compound	space group	theory	remark	result
orthorhombic C10H4F2O2Se	Pnma	rVV10	without LO-TO splitting	highest zone-center phonon 3183 cm-1
orthorhombic Ca4RhIn3	Pmm2	SevenNet-l3i5 (machine-learned potential)	-	bulk modulus 33 GPa
hexagonal Ga2ScB3N6	P-62m	HSE06+D3	-	computed smallest direct gap 2.572 eV
orthorhombic CdTiO3	Pnma	r2SCAN	-	energy relative to the Pna21 structure 0.17 meV/atom